First-principles data

When TaWS4 [#59] is calculated with r2SCAN+D3(BJ)-ATM, the electronic DOS in a window of about ±0.4 eV centered on the Fermi energy is 0.394 states/eV per atom.

When the neutral titanium vacancy (V_Ti) in KTiS2 [#160] (supercell size: 28 atoms) is calculated with DFT (LDA), the electronic DOS in a window of about ±0.4 eV centered on the Fermi energy is 0.416 states/eV per atom.

We ran DFT-PBEsol on a neutral scandium antisite on the antimony site (Sc_Sb) in Sc10Sb3As3 [#189] (supercell size: 32 atoms) and found that its electronic DOS in a window of about ±0.4 eV centered on the Fermi energy is 0.920 states/eV per atom.

When a neutral O interstitial in Y3Pt8Cu [P1] (36-atom cell) is calculated with MS-B86bl, the electronic DOS in a window of about ±0.4 eV centered on the Fermi energy is 0.517 states/eV per atom.

When the neutral rubidium vacancy (Vac_Rb) in Rb2NaVF6 [#225] (supercell size: 30 atoms) is calculated with DFT-PBEsol, the electronic DOS in a window of about ±0.4 eV centered on the Fermi energy is 0.433 states/eV per atom, the DOS spin polarization near E_F is 100 %, the total magnetic moment per cell is 5 Bohr magnetons and the highest spin magnetic moment among all atomic sites is 1.450 Bohr magnetons.

We ran DFT-HSE06 on Zr3CuAl3Si2 [#157] (remark: doubtful: the average over energy may be far from the value at the Fermi level itself, and can even change the other way) and found that its electronic DOS in a window of about ±0.4 eV centered on the Fermi energy is 0.275 states/eV per atom.

We ran DFT-r2SCAN on platinum at the nickel position (Pt_Ni) (next to 4 Co, 4 Ir and 4 Ni) in MoIrCo3Ni3 [#115] (1 in every 12 substituted) and found that its electronic DOS in a window of about ±0.4 eV centered on the Fermi energy is 1.008 states/eV per atom, its DOS spin polarization near E_F is -14.58 %, its total magnetic moment per cell is 22.9 Bohr magnetons and its highest spin magnetic moment among all atomic sites is 1.662 Bohr magnetons.

We ran DFT-PBEsol on a neutral iridium antisite on the tellurium site (Ir_Te) in La6IrTe2 [#157] (supercell size: 27 atoms) and found that its electronic DOS in a window of about ±0.4 eV centered on the Fermi energy is 1.138 states/eV per atom.

We ran vdW-DF2 on gold at the palladium position (Au_Pd) in CsCl-type PdCu (1 in every 16 substituted) (remark: doubtful) and found that its electronic DOS in a window of about ±0.4 eV centered on the Fermi energy is 0.849 states/eV per atom.

When the neutral lanthanum vacancy (V_La) in La2AgCu3As4 [#115] (supercell size: 30 atoms) is calculated with r2SCAN+D3(BJ)-ATM, the electronic DOS in a window of about ±0.4 eV centered on the Fermi energy is 0.269 states/eV per atom.

When Zr4CoP [#124] is calculated with DFT (LDA), the electronic DOS in a window of about ±0.4 eV centered on the Fermi energy is 1.002 states/eV per atom.

When PdNi3GeSi [#156] is calculated with r2SCAN+rVV10, the electronic DOS in a window of about ±0.4 eV centered on the Fermi energy is 0.480 states/eV per atom.